Simulation summary

We ran TASK on a substitutional S impurity at the O site in SrRuOsO$_6$ (P312) (5.56% S doping) and found that its total spin moment m$_s$ of the cell is 0.008 μB.
When a substitutional Pb impurity at the In site (site 4 of 4) in In$_2$SiO$_5$ (P$\bar{1}$) (1 out of 8) is calculated with r2SCAN meta-GGA, the total spin moment m$_s$ of the cell is 0.926 μB and the largest local magnetic moment (spin contribution) is 0.184 μB.
We ran vdW-DF on a neutral Ca-site vacancy (next to 1 As, 3 Br and 2 P) in Ca$_4$PAsBr$_2$ (P2/m) (32-atom simulation cell) and found that its total spin moment m$_s$ of the cell is 2 μB and its largest local magnetic moment (spin contribution) is 0.417 μB.
We ran LDA+U on a substitutional Fe impurity at the Si site (site 3 of 3) in SrSiO$_3$ (P$\bar{1}$) (1 out of 6) and found that its total spin moment m$_s$ of the cell is 4 μB and its largest local magnetic moment (spin contribution) is 3.354 μB.